Computed values

| Compound | Case | Theory | Remark | Result |
|---|---|---|---|---|
| amorphous indium-gallium oxide (2:1 In:Ga) | O atom (bonded to 3 In and 1 Ga; 3.25 Å from the defect) at an O vacancy (charge 0; the missing O was bonded to 2 In and 2 Ga; nearest metals In at 1.8 Å, Ga at 1.8 Å, In at 2.1 Å, Ga at 2.3 Å and Ga at 3.7 Å) | r2SCAN | such values missed their lab check; a learned potential made the glass | ¹⁷O quadrupole coupling constant (C_Q) 2.43 MHz; quadrupolar asymmetry parameter ηQ 0.56 |
| amorphous indium gallium zinc oxide with an atomic ratio of In:Ga:Zn = 1:1:2 | O atom (bonded to 1 In and 2 Zn; 2.64 Å from the defect) at interstitial H (charge -1; as H on metal; nearest metals Ga at 1.7 Å, In at 1.9 Å, Zn at 2.8 Å, Zn at 2.9 Å and Zn at 3.2 Å) | LAK on r2SCAN geometries | such values missed their lab check; a learned potential made the glass; usually not the lowest form at this charge | ¹⁷O quadrupole coupling constant (C_Q) 3.71 MHz |
| amorphous gallium-zinc oxide (5:1 Ga:Zn) | O atom (bonded to 2 Ga and 1 Zn; 3.11 Å from the defect) at interstitial H (charge +1; as a hydroxyl; nearest metals Ga at 2.4 Å, Zn at 2.6 Å, Ga at 2.6 Å, Zn at 3.1 Å and Ga at 3.1 Å) | LAK on r2SCAN geometries | such values missed their lab check; a learned potential made the glass; includes a lasting rearrangement of the glass | ¹⁷O quadrupole coupling constant (C_Q) 5.61 MHz |
| amorphous indium gallium zinc oxide with an atomic ratio of In:Ga:Zn = 1:4:1 | O atom (bonded to 3 Ga; 3.46 Å from the defect) at an O vacancy holding two H (charge +2; as one H on metal and a hydroxyl; the missing O was bonded to 2 Ga and 1 Zn; nearest metals Ga at 1.8 Å, Ga at 1.9 Å, Zn at 2.6 Å, Ga at 2.9 Å and Ga at 3.7 Å) | r2SCAN | such values missed their lab check; a learned potential made the glass | ¹⁷O quadrupole coupling constant (C_Q) 6.02 MHz; quadrupolar asymmetry parameter ηQ 0.38 |
| amorphous indium-zinc oxide (1:5 In:Zn) | O atom (bonded to 2 In and 2 Zn; 3.66 Å from the defect) at an O vacancy (charge +2; the missing O was bonded to 1 In and 3 Zn; nearest metals Zn at 2.2 Å, In at 2.3 Å, Zn at 2.3 Å, Zn at 2.5 Å and Zn at 3.3 Å) | LAK on r2SCAN geometries | such values missed their lab check; a learned potential made the glass | ¹⁷O quadrupole coupling constant (C_Q) 2.71 MHz |
| amorphous indium gallium zinc oxide with an atomic ratio of In:Ga:Zn = 2:3:1 | O atom (bonded to 1 In and 2 Ga; to 2 In and 2 Ga without the defect; 2.20 Å from the defect) at interstitial H (charge -1; as a hydroxyl; nearest metals Ga at 2.3 Å, In at 2.7 Å, In at 2.8 Å, In at 3.1 Å and Ga at 3.2 Å) | LAK on r2SCAN geometries | such values missed their lab check; a learned potential made the glass; it may ionize in a larger cell; metals trap two of the electrons, and in HSE06 such forms are almost never as stable as charge +1; the sign means little, as η is near 1 | ¹⁷O quadrupole coupling constant (C_Q) 3.29 MHz |
| amorphous gallium-zinc oxide (1:5 Ga:Zn) | O atom (neighbours Zn at 1.95 Å (which has 3 O), Zn at 1.97 Å (4 O), Zn at 2.05 Å (4 O), Zn at 2.10 Å (4 O); 2.95 Å from the defect) at an O vacancy holding one H (charge +1; as H on metal; the missing O was bonded to 2 Ga and 1 Zn; nearest metals Ga at 1.9 Å, Ga at 2.0 Å, Zn at 2.6 Å, Zn at 3.0 Å and Zn at 3.4 Å) | LAK on r2SCAN geometries | such values missed their lab check; a learned potential made the glass | ¹⁷O quadrupole coupling constant (C_Q) -2.84 MHz; quadrupolar asymmetry parameter ηQ 0.86 |
| amorphous In-Ga-Zn oxide (In:Ga:Zn = 1:3:2) | O atom (bonded to 1 In, 1 Ga and 1 Zn; to 1 In, 1 Ga and 2 Zn without the defect; 2.94 Å from the defect) at an O vacancy holding one H (charge -1; as H on metal; the missing O was bonded to 2 Ga and 1 Zn; nearest metals Ga at 1.6 Å, Zn at 1.7 Å, Ga at 1.9 Å, Ga at 2.9 Å and Zn at 3.4 Å) | r2SCAN | such values missed their lab check; a learned potential made the glass; it may ionize in a larger cell; metals trap two of the electrons, and in HSE06 such forms are almost never as stable as charge +1 | ¹⁷O quadrupole coupling constant (C_Q) 5.62 MHz; quadrupolar asymmetry parameter ηQ 0.47 |
| low-density non-crystalline InGaZnO4 (mass density 4.75 g/cm³) | O atom (bonded to 1 In and 2 Ga; 3.68 Å from the defect) at an O vacancy holding one H (charge -1; as H on metal; the missing O was bonded to 3 In; nearest metals In at 1.7 Å, In at 1.7 Å, In at 2.2 Å, Zn at 3.1 Å and Zn at 3.3 Å) | LAK on r2SCAN geometries | such values missed their lab check; a learned potential made the glass; it may ionize in a larger cell; metals trap two of the electrons, and in HSE06 such forms are almost never as stable as charge +1 | ¹⁷O quadrupole coupling constant (C_Q) 4.93 MHz |
| amorphous gallium-zinc oxide (1:2 Ga:Zn) | O atom (bonded to 4 Zn at 1.92 to 2.10 Å), defect-free, melt-quenched sample 6 | r2SCAN with semicore states | such values missed their lab check; a learned potential made the glass | ¹⁷O quadrupole coupling constant (C_Q) 3.72 MHz |
| amorphous indium gallium zinc oxide with an atomic ratio of In:Ga:Zn = 1:2:1 | O atom (bonded to 2 In and 1 Zn; 2.94 Å from the defect) at an O vacancy holding two H (charge 0; as two H on metals; the missing O was bonded to 2 In, 1 Ga and 1 Zn; nearest metals Zn at 2.1 Å, In at 2.2 Å, Ga at 2.3 Å, In at 2.4 Å and In at 3.3 Å) | HSE06 on r2SCAN geometries | such values missed their lab check; a learned potential made the glass | ¹⁷O quadrupole coupling constant (C_Q) 4.97 MHz |
| amorphous indium-zinc oxide (5:1 In:Zn) | O atom (bonded to 4 In at 2.19 to 2.44 Å), defect-free, melt-quenched sample 4 | LAK on r2SCAN geometries | such values missed their lab check; a learned potential made the glass | ¹⁷O quadrupole coupling constant (C_Q) 2.35 MHz |
| amorphous In2O3 (a-In2O3) | O atom (bonded to 4 In at 2.15 to 2.23 Å), defect-free, melt-quenched sample 6 | LAK on r2SCAN geometries | such values missed their lab check; a learned potential made the glass | ¹⁷O quadrupole coupling constant (C_Q) 1.18 MHz |
| amorphous In-Ga oxide (In:Ga = 1:2) | O atom (bonded to 2 In and 2 Ga; 3.95 Å from the defect) at an O vacancy (charge 0; the missing O was bonded to 2 In and 2 Ga; nearest metals In at 1.8 Å, Ga at 2.1 Å, Ga at 2.1 Å, In at 2.6 Å and Ga at 3.3 Å) | r2SCAN | such values missed their lab check; a learned potential made the glass | ¹⁷O quadrupole coupling constant (C_Q) -1.65 MHz; quadrupolar asymmetry parameter ηQ 0.32 |
| amorphous indium-zinc oxide (2:1 In:Zn) | O atom (bonded to 3 In and 2 Zn; 3.07 Å from the defect) at an O vacancy (charge +2; the missing O was bonded to 3 In and 1 Zn; nearest metals Zn at 2.0 Å, In at 2.4 Å, In at 2.5 Å, In at 2.6 Å and In at 3.3 Å) | HSE06 on r2SCAN geometries | such values missed their lab check; a learned potential made the glass | ¹⁷O quadrupole coupling constant (C_Q) -2.68 MHz |
| amorphous indium-zinc oxide (1:3 In:Zn) | O atom (bonded to 1 In and 3 Zn; 2.78 Å from the defect) at an O vacancy (charge 0; the missing O was bonded to 1 In and 3 Zn; nearest metals Zn at 1.5 Å, Zn at 1.5 Å, In at 2.1 Å, Zn at 2.5 Å and Zn at 3.0 Å) | LAK on r2SCAN geometries | such values missed their lab check; a learned potential made the glass; it may ionize in a larger cell | ¹⁷O quadrupole coupling constant (C_Q) -3.09 MHz |
| amorphous indium gallium zinc oxide with an atomic ratio of In:Ga:Zn = 3:1:2 | O atom (bonded to 2 In and 1 Ga; 3.37 Å from the defect) at an O vacancy with one H 2.1 Å away (charge -1; as H on metal; the missing O was bonded to 3 In; the metals nearest to the vacant site are In at 1.8 Å, In at 2.1 Å, In at 2.5 Å, In at 3.7 Å and In at 3.7 Å) | HSE06 on r2SCAN geometries | such values missed their lab check; a learned potential made the glass; the structure isn't a minimum in HSE06; it may ionize in a larger cell; metals trap two of the electrons, and in HSE06 such forms are almost never as stable as charge +1 | ¹⁷O quadrupole coupling constant (C_Q) 5.68 MHz |
| amorphous indium gallium zinc oxide with an atomic ratio of In:Ga:Zn = 2:1:3 | O atom (bonded to 1 In, 1 Ga and 1 Zn; 3.84 Å from the defect) at an O vacancy holding two H (charge +2; as one H on metal and a hydroxyl; the missing O was bonded to 2 In and 2 Zn; nearest metals In at 2.1 Å, In at 2.2 Å, Zn at 2.6 Å, Zn at 3.1 Å and Zn at 3.2 Å) | HSE06 on r2SCAN geometries | such values missed their lab check; a learned potential made the glass | ¹⁷O quadrupole coupling constant (C_Q) 5.24 MHz |
| amorphous gallium-zinc oxide (2:1 Ga:Zn) | O atom (bonded to 2 Ga and 1 Zn at 1.89 to 1.90 Å), defect-free, melt-quenched sample 8 | r2SCAN with semicore states | such values missed their lab check; a learned potential made the glass | ¹⁷O quadrupole coupling constant (C_Q) 5.58 MHz |
| amorphous indium-gallium oxide (1:1 In:Ga) | O atom (bonded to 3 In and 1 Ga at 1.87 to 2.31 Å), defect-free, melt-quenched sample 7 | LAK on r2SCAN geometries | such values missed their lab check; a learned potential made the glass | ¹⁷O quadrupole coupling constant (C_Q) 1.81 MHz |
| amorphous indium gallium zinc oxide with an atomic ratio of In:Ga:Zn = 3:2:1 | O atom (bonded to 2 In, 1 Ga and 1 Zn; to 3 In and 1 Zn without the defect; 3.40 Å from the defect) at an O vacancy holding two H (charge +2; as one H on metal and a hydroxyl; the missing O was bonded to 3 In and 1 Ga; nearest metals In at 2.1 Å, In at 2.2 Å, Ga at 2.4 Å, In at 2.4 Å and Ga at 3.7 Å) | r2SCAN | such values missed their lab check; a learned potential made the glass | ¹⁷O quadrupole coupling constant (C_Q) 1.79 MHz; quadrupolar asymmetry parameter ηQ 0.54 |
| amorphous Ga2O3 | O atom (bonded to 3 Ga at 1.85 to 1.95 Å) (the highest in coupling of 3 such), defect-free, quenched sample 6 | r2SCAN with semicore states | such values missed their lab check; a learned potential made the glass | ¹⁷O quadrupole coupling constant (C_Q) 6.43 MHz |
| amorphous indium-zinc oxide (1:1 In:Zn) | O atom (bonded to 1 In and 3 Zn; 3.12 Å from the defect) at an O vacancy holding one H (charge +1; as H on metal; the missing O was bonded to 1 In and 2 Zn; nearest metals Zn at 1.8 Å, Zn at 1.9 Å, In at 2.4 Å, In at 3.4 Å and Zn at 3.5 Å) | r2SCAN | such values missed their lab check; a learned potential made the glass | ¹⁷O quadrupole coupling constant (C_Q) -2.36 MHz; quadrupolar asymmetry parameter ηQ 0.16 |
| amorphous In-Ga-Zn oxide (In:Ga:Zn = 2:1:2) | O atom (bonded to 1 In and 2 Ga; 4.00 Å from the defect) at interstitial H (charge -1; as H on metal; nearest metals Zn at 1.6 Å, Ga at 2.9 Å, In at 3.0 Å, Zn at 3.0 Å and In at 3.5 Å) | HSE06 on r2SCAN geometries | such values missed their lab check; a learned potential made the glass; usually not the lowest form at this charge | ¹⁷O quadrupole coupling constant (C_Q) 5.20 MHz |
| amorphous indium gallium zinc oxide with an atomic ratio of In:Ga:Zn = 3:1:1 | O atom (bonded to 4 In; 3.43 Å from the defect) at interstitial H (charge -1; as a hydroxyl; nearest metals In at 2.6 Å, Zn at 2.8 Å, In at 2.8 Å, In at 2.9 Å and In at 3.0 Å) | r2SCAN | such values missed their lab check; a learned potential made the glass; it may ionize in a larger cell; metals trap two of the electrons, and in HSE06 such forms are almost never as stable as charge +1; includes a lasting rearrangement of the glass; the sign means little, as η is near 1 | ¹⁷O quadrupole coupling constant (C_Q) 1.97 MHz; quadrupolar asymmetry parameter ηQ 0.94 |
| amorphous indium gallium zinc oxide with an atomic ratio of In:Ga:Zn = 1:1:4 | O atom (of a hydroxyl; neighbours Zn at 2.05 Å (which has 4 O), Zn at 2.12 Å (5 O), Zn at 2.13 Å (5 O); H at 0.965 Å; 0.97 Å from the defect) at interstitial H (charge -1; as a hydroxyl; nearest metals Zn at 2.5 Å, Zn at 2.5 Å, In at 2.7 Å, Zn at 2.7 Å and Zn at 2.8 Å) | LAK on r2SCAN geometries | such values missed their lab check; a learned potential made the glass; metals trap two of the electrons, and in HSE06 such forms are almost never as stable as charge +1; includes a lasting rearrangement of the glass | ¹⁷O quadrupole coupling constant (C_Q) -7.65 MHz; quadrupolar asymmetry parameter ηQ 0.31 |
| amorphous indium-gallium oxide (1:5 In:Ga) | O atom (bonded to 2 In and 2 Ga; 2.80 Å from the defect) at interstitial H (charge +1; as a hydroxyl; nearest metals Ga at 2.5 Å, In at 2.6 Å, Ga at 2.6 Å, Ga at 2.7 Å and In at 2.8 Å) | LAK on r2SCAN geometries | such values missed their lab check; a learned potential made the glass | ¹⁷O quadrupole coupling constant (C_Q) -2.47 MHz |
| amorphous indium gallium zinc oxide with an atomic ratio of In:Ga:Zn = 5:1:6 | O atom (bonded to 3 In and 1 Zn at 1.96 to 2.22 Å), defect-free, melt-quenched sample 7 | LAK on r2SCAN geometries | such values missed their lab check; a learned potential made the glass | ¹⁷O quadrupole coupling constant (C_Q) 3.27 MHz |
| amorphous indium-gallium oxide (3:1 In:Ga) | O atom (bonded to 3 In and 1 Ga; 3.64 Å from the defect) at interstitial H (charge -1; as H on metal; nearest metals Ga at 1.7 Å, In at 2.0 Å, Ga at 2.6 Å, In at 3.6 Å and Ga at 3.7 Å) | LAK on r2SCAN geometries | such values missed their lab check; a learned potential made the glass; usually not the lowest form at this charge | ¹⁷O quadrupole coupling constant (C_Q) 1.57 MHz |
| amorphous indium-zinc oxide (1:2 In:Zn) | O atom (neighbours Zn at 1.97 Å (which has 4 O), Zn at 2.07 Å (5 O), In at 2.08 Å (5 O), In at 2.29 Å (5 O); 2.93 Å from the defect) at an O vacancy (charge 0; the missing O was bonded to 1 In and 3 Zn; nearest metals Zn at 1.7 Å, Zn at 1.8 Å, In at 2.2 Å, Zn at 2.7 Å and In at 3.0 Å) | r2SCAN | such values missed their lab check; a learned potential made the glass; it may ionize in a larger cell; includes a lasting rearrangement of the glass | ¹⁷O quadrupole coupling constant (C_Q) -3.60 MHz; quadrupolar asymmetry parameter ηQ 0.70 |
| amorphous indium gallium zinc oxide with an atomic ratio of In:Ga:Zn = 10:1:1 | O atom (bonded to 3 In; 2.70 Å from the defect) at an O vacancy (charge +2; the missing O was bonded to 4 In; nearest metals In at 2.3 Å, In at 2.5 Å, In at 2.5 Å, In at 3.1 Å and In at 3.6 Å) | LAK on r2SCAN geometries | such values missed their lab check; a learned potential made the glass | ¹⁷O quadrupole coupling constant (C_Q) 4.55 MHz |
| amorphous Ga-Zn oxide (Ga:Zn = 1:1) | O atom (bonded to 1 Ga and 3 Zn; 3.59 Å from the defect) at an O vacancy (charge +2; the missing O was bonded to 2 Ga and 1 Zn; nearest metals Zn at 1.6 Å, Ga at 2.2 Å, Ga at 2.6 Å, Zn at 3.2 Å and Ga at 3.3 Å) | r2SCAN | such values missed their lab check; a learned potential made the glass; includes a lasting rearrangement of the glass; the sign means little, as η is near 1 | ¹⁷O quadrupole coupling constant (C_Q) -1.93 MHz; quadrupolar asymmetry parameter ηQ 0.93 |